First-principles data

Formula	Case	Theory	Remark	Potential energy relative to the slab at rest and the projectile at infinity [eV]
amorphous SiO2 surface with a free OH density of 1.4 nm⁻²	one impact of a neutral 5 eV O atom, incident along the normal, aimed at a point 0.1 Å from the highest Si atom, on a line that passes 1.28 Å from O at the top and 1.96 Å from H 0.1 Å above the top, slab at 0 K, at the moment of the greatest force on the projectile	PBEsol on r2SCAN geometries	not checked against measurements; one trajectory, not a mean; a learned potential made the glass	1.94
HfO2(-111) (monoclinic, fluorinated, 18.3 F/nm²)	one impact of a neutral 50 eV Ne atom, incident along the normal, aimed at a point 0.1 Å from the highest Hf atom, on a line that passes 0.54 Å from F 1.8 Å above the top and 0.10 Å from Hf at the top, slab at 0 K, at the moment of the greatest force on the projectile	r2SCAN+rVV10 on r2SCAN geometries	not checked against measurements; one trajectory, not a mean	19.75